Calculated properties

* PdAl [Pm-3m], on the lattice of PdCu: r2SCAN+rVV10 electronic DOS in a window of about ±0.2 eV centered on the Fermi energy 0.282 states/eV per atom, mean carrier speed at the Fermi energy 10.68 10⁵ m/s, Drude ħω_p (rms average over x, y and z) 8.573 eV, (ρλ)_avg over directions 7.710 10⁻¹⁶ Ω m²
* TaNb4VC3 [P3m1]: HSE06 (remark: doubtful) electronic DOS in a window of about ±0.2 eV centered on the Fermi energy 0.216 states/eV per atom
* B1 indium monoselenide, +2.25% biaxial strain in the (001) plane, other dimensions held: PBEsol+SOC electronic DOS in a window of about ±0.2 eV centered on the Fermi energy 0.501 states/eV per atom, mean carrier speed at the Fermi energy 8.311 10⁵ m/s, E(ε) − E(0) 9.791 meV/atom, average in-plane stress (σxx + σyy)/2 (tensile > 0) 2.502 GPa
* Ta4SnC2P [P-6m2]: optB88-vdW electronic DOS in a window of about ±0.2 eV centered on the Fermi energy 0.401 states/eV per atom
* Ge4C [R3m]: LDA electronic DOS in a window of about ±0.2 eV centered on the Fermi energy 0.101 states/eV per atom
* Ga5N4As [I-4m2], on the lattice of Al5N4As: HSE06 electronic DOS in a window of about ±0.2 eV centered on the Fermi energy 0.050 states/eV per atom
* VMo2W3 [P4/mmm], on the lattice of VNb2W3: rev-vdW-DF2 electronic DOS in a window of about ±0.2 eV centered on the Fermi energy 0.509 states/eV per atom
* SbBPAs [Pmm2]: HSE06 electronic DOS in a window of about ±0.2 eV centered on the Fermi energy 0.136 states/eV per atom
* K2HfTaO6 [Fm-3m]: HSE06 electronic DOS in a window of about ±0.2 eV centered on the Fermi energy 0.446 states/eV per atom, modulus of rigidity (Hill average) 103.1 GPa, Hill-averaged Young's modulus 258.7 GPa, C11 386.2 GPa, C12 70.41 GPa, C44 77.03 GPa
* BaLa2YRu [P4/mmm]: r2SCAN electronic DOS in a window of about ±0.2 eV centered on the Fermi energy 0.963 states/eV per atom, Drude ħω_p (rms average over x, y and z) 2.777 eV, basal-plane Drude plasma energy ħω_p 2.792 eV, Drude plasma energy ħω_p along the c axis 2.748 eV, (ρλ)_avg over directions 22.80 10⁻¹⁶ Ω m², basal-plane resistivity scaling figure of merit (ρ0λ) 23.22 10⁻¹⁶ Ω m²
* Ga2Al2AsSb3 [P3m1], -2% biaxial strain in the (11-20) plane: LDA electronic DOS in a window of about ±0.2 eV centered on the Fermi energy 0.030 states/eV per atom, E(ε) − E(0) 8.238 meV/atom, average in-plane stress (σxx + σyy)/2 (tensile > 0) -2.513 GPa
* Nb6IrAl [Pm-3]: PBEsol electronic DOS in a window of about ±0.2 eV centered on the Fermi energy 0.915 states/eV per atom, modulus of rigidity (Hill average) 94.84 GPa, Hill-averaged Young's modulus 246.4 GPa, C11 378.5 GPa, C12 117.5 GPa, C44 76.46 GPa
* TaNb2V2N5 [P3m1]: r2SCAN electronic DOS in a window of about ±0.2 eV centered on the Fermi energy 0.101 states/eV per atom
* W2CuAl [Pmmm], on the lattice of Ti2CuAl: HSE06 electronic DOS in a window of about ±0.2 eV centered on the Fermi energy 0.445 states/eV per atom, mean carrier speed at the Fermi energy 5.492 10⁵ m/s
* VIr2Rh [P4/mmm], -1% biaxial strain in the (110) plane: optB88-vdW electronic DOS in a window of about ±0.2 eV centered on the Fermi energy 0.560 states/eV per atom, mean carrier speed at the Fermi energy 4.887 10⁵ m/s, E(ε) − E(0) 5.860 meV/atom, average in-plane stress (σxx + σyy)/2 (tensile > 0) -6.856 GPa
* Mn3Pb [P63/mmc]: AM05 electronic DOS in a window of about ±0.2 eV centered on the Fermi energy 1.382 states/eV per atom, spin polarization near the Fermi level 37.66 %, largest atomic spin magnetic moment 1.617 μ_B
* Nb5Ge [Cmmm]: LDA (VWN) electronic DOS in a window of about ±0.2 eV centered on the Fermi energy 0.860 states/eV per atom
* Zr2RuIn [P4/mmm], on the lattice of Zr2FeIn: AM05 (remark: doubtful: it relaxed to a cell whose proportions differ from the given one's by over 8%) electronic DOS in a window of about ±0.2 eV centered on the Fermi energy 0.846 states/eV per atom, mean carrier speed at the Fermi energy 2.681 10⁵ m/s
* Zr3Mo3N4 [R32]: WC electronic DOS in a window of about ±0.2 eV centered on the Fermi energy 0.530 states/eV per atom
* TiNb2Cr [P4/mmm], on the lattice of TiV2Cr: MS0 electronic DOS in a window of about ±0.2 eV centered on the Fermi energy 0.949 states/eV per atom, mean carrier speed at the Fermi energy 4.844 10⁵ m/s
* SiGe4C [P3m1], at 4.5 GPa: HSE06 electronic DOS in a window of about ±0.2 eV centered on the Fermi energy 0.053 states/eV per atom
* HfNb3Zn4 [I4/mmm]: PBEsol+SOC electronic DOS in a window of about ±0.2 eV centered on the Fermi energy 0.603 states/eV per atom
* C15 NbCr2 [Fd-3m], +1.6% uniaxial strain along [001]: HSE06 electronic DOS in a window of about ±0.2 eV centered on the Fermi energy 0.578 states/eV per atom, E(ε) − E(0) 0.936 meV/atom, σ (uniaxial, tension positive) 1.526 GPa
* Hf2Nb2N3 [I4/mmm]: optB86b-vdW electronic DOS in a window of about ±0.2 eV centered on the Fermi energy 0.439 states/eV per atom
* ZrIn2Zn [I4/mmm]: PBEsol+SOC electronic DOS in a window of about ±0.2 eV centered on the Fermi energy 0.709 states/eV per atom, mean carrier speed at the Fermi energy 4.626 10⁵ m/s
* CaVNiAs2 [I-4m2], on the lattice of SrVNiAs2: N12 electronic DOS in a window of about ±0.2 eV centered on the Fermi energy 0.632 states/eV per atom, spin polarization near the Fermi level 51.33 %, largest atomic spin magnetic moment 0.843 μ_B
* niobium monoxide (NbO) [Pm-3m], +1% uniaxial strain along [111], other dimensions held: PBEsol electronic DOS in a window of about ±0.2 eV centered on the Fermi energy 0.379 states/eV per atom, E(ε) − E(0) 1.572 meV/atom, σ (uniaxial, tension positive) 4.054 GPa
* Ga3Al2AsSb4 [R3m], -0.8% uniaxial strain along [0001]: LDA electronic DOS in a window of about ±0.2 eV centered on the Fermi energy 0.045 states/eV per atom
* TiNbRu3Ag [Amm2]: HSE06 electronic DOS in a window of about ±0.2 eV centered on the Fermi energy 0.452 states/eV per atom
* ZrNbAs [I4/mmm], -0.8% biaxial strain in the (001) plane: HISS electronic DOS in a window of about ±0.2 eV centered on the Fermi energy 0.475 states/eV per atom, average in-plane stress (σxx + σyy)/2 (tensile > 0) -2.894 GPa
* RuAl3 [Cmcm], on the lattice of NiAl3: PBEsol electronic DOS in a window of about ±0.2 eV centered on the Fermi energy 0.379 states/eV per atom
* titanium tritelluride (TiTe3) [P21/m]: LDA electronic DOS in a window of about ±0.2 eV centered on the Fermi energy 0.388 states/eV per atom